a shorted capacitor of wurtzite Al0.67Sc0.33N (0001) between Ti-ended TiN(111) electrodes, 8 cation planes thick, ordered alloy with zigzag chains of the rarer cation, rock-salt TiN strained to fit the film, abrupt single-domain model, polarized from bottom to top, with one added H atom in the bottom electrode, one per 55 Å², neutral cell, planes counted from the interface that the polarization points away from; r2SCAN+rVV10 (remark: not checked against measurements; the electrode is strained by up to 5.6%); DOS(EF) of cation plane 1 0.053 per eV per cation; DOS(EF) of cation plane 2 0.0053 per eV per cation; DOS(EF) of cation plane 3 0.00059 per eV per cation; DOS(EF) of cation plane 4 9.5e-05 per eV per cation; DOS(EF) of cation plane 5 0.00020 per eV per cation; DOS(EF) of cation plane 6 0.00093 per eV per cation
W(110)/wz-Al0.67Sc0.33N(0001)/W(110) heterostructure under short-circuit conditions, 8 cation planes thick, ordered alloy with zigzag chains of the rarer cation, bcc W strained to fit the film, abrupt single-domain model, polarized from bottom to top, with one N moved from the film's outermost layer into the electrode at the top interface, one per 83 Å², neutral cell, planes counted from the interface that the polarization points away from; r2SCAN+rVV10 (remark: not checked against measurements); DOS(EF) of cation plane 1 0.050 per eV per cation; DOS(EF) of cation plane 2 0.0051 per eV per cation; DOS(EF) of cation plane 3 0.00073 per eV per cation; DOS(EF) of cation plane 4 0.00012 per eV per cation; DOS(EF) of cation plane 5 0.00039 per eV per cation; DOS(EF) of cation plane 6 0.0015 per eV per cation
a shorted capacitor of wurtzite Al0.67Sc0.33N (0001) between Ta-ended TaN(111) electrodes, 8 cation planes thick, ordered alloy with zigzag chains of the rarer cation, rock-salt TaN strained to fit the film, abrupt single-domain model, polarized from bottom to top, with one N moved from the film's outermost layer into the electrode at the top interface, one per 55 Å², neutral cell, planes counted from the interface that the polarization points away from; r2SCAN+rVV10 (remark: not checked against measurements; the electrode is strained by up to 5.4%; an electrode reconstructed; the defect may be spread over several sites); DOS(EF) of cation plane 1 0.033 per eV per cation; DOS(EF) of cation plane 2 0.0026 per eV per cation; DOS(EF) of cation plane 3 0.00043 per eV per cation; DOS(EF) of cation plane 4 0.00011 per eV per cation; DOS(EF) of cation plane 5 0.00037 per eV per cation; DOS(EF) of cation plane 6 0.0037 per eV per cation
a shorted capacitor of polar (Pca21) HfO2 (001) between Ti-ended TiN(111) electrodes, 8 cation planes thick, rock-salt TiN strained to fit the film, abrupt single-domain model, polarization counted from cubic fluorite, with 1/2 F added for each outermost cation at its top interface, polarized toward the top interface, planes counted from the interface that the polarization points away from; r2SCAN+rVV10 (remark: not checked against measurements); DOS(EF) of cation plane 1 0.26 per eV per cation; DOS(EF) of cation plane 2 0.012 per eV per cation; DOS(EF) of cation plane 3 0.0016 per eV per cation; DOS(EF) of cation plane 4 0.00015 per eV per cation; DOS(EF) of cation plane 5 0.00014 per eV per cation; DOS(EF) of cation plane 6 0.0015 per eV per cation
MFM capacitor at V = 0 (film: Pca21 Hf0.5Zr0.5O2 (001), both electrodes: TiN (111) with Ti termination), 8 cation planes thick, ordered alloy, rock-salt TiN strained to fit the film, abrupt single-domain model, polarization counted from cubic fluorite, with 1/2 O removed and 1/2 N added for each outermost cation at its top interface, polarized away from the top interface, planes counted from the interface that the polarization points away from; r2SCAN+rVV10 (remark: not checked against measurements; the film became distorted at an interface); DOS(EF) of cation plane 1 0.10 per eV per cation; DOS(EF) of cation plane 2 0.0078 per eV per cation; DOS(EF) of cation plane 3 0.00074 per eV per cation; DOS(EF) of cation plane 4 0.00016 per eV per cation; DOS(EF) of cation plane 5 0.00090 per eV per cation; DOS(EF) of cation plane 6 0.013 per eV per cation
a shorted capacitor of polar (Pca21) Hf0.5Zr0.5O2 (001) between W(110) electrodes, 8 cation planes thick, ordered alloy, bcc W strained to fit the film, abrupt single-domain model, polarization counted from cubic fluorite, polarized from bottom to top, with one added O atom between cation planes 1 and 2 from the bottom, one per 79 Å², neutral cell, planes counted from the interface that the polarization points away from; r2SCAN+rVV10 (remark: not checked against measurements); DOS(EF) of cation plane 1 0.080 per eV per cation; DOS(EF) of cation plane 2 0.0037 per eV per cation; DOS(EF) of cation plane 3 0.00017 per eV per cation; DOS(EF) of cation plane 4 1.6e-05 per eV per cation; DOS(EF) of cation plane 5 5.4e-05 per eV per cation; DOS(EF) of cation plane 6 0.00064 per eV per cation
short-circuited metal-ferroelectric-metal capacitor with (001)-oriented Pca21 Hf0.5Zr0.5O2 and RuAl(110) electrodes, 8 cation planes thick, ordered alloy, CsCl-type RuAl strained to fit the film, abrupt single-domain model, polarization counted from cubic fluorite, with 1/2 O added and 1/2 H added for each outermost cation at its top interface, polarized toward the top interface, planes counted from the interface that the polarization points away from; r2SCAN+rVV10 (remark: not checked against measurements); DOS(EF) of cation plane 1 0.063 per eV per cation; DOS(EF) of cation plane 2 0.0033 per eV per cation; DOS(EF) of cation plane 3 0.00025 per eV per cation; DOS(EF) of cation plane 4 1.7e-05 per eV per cation; DOS(EF) of cation plane 5 2.1e-05 per eV per cation; DOS(EF) of cation plane 6 0.00027 per eV per cation
CoSi2/Al0.86B0.14N/CoSi2 stack in short circuit ((0001)-oriented wurtzite film, Si-terminated (111) electrodes), 8 cation planes thick, ordered alloy with zigzag chains of the rarer cation, fluorite-type CoSi2 strained to fit the film, abrupt single-domain model, planes counted from the interface that the polarization points away from; r2SCAN+rVV10 (remark: not checked against measurements; the electrode is strained by up to 7.1%; an electrode reconstructed); DOS(EF) of cation plane 1 0.0022 per eV per cation; DOS(EF) of cation plane 2 0.00022 per eV per cation; DOS(EF) of cation plane 3 2.7e-05 per eV per cation; DOS(EF) of cation plane 4 7.2e-06 per eV per cation; DOS(EF) of cation plane 5 4.2e-05 per eV per cation; DOS(EF) of cation plane 6 0.00026 per eV per cation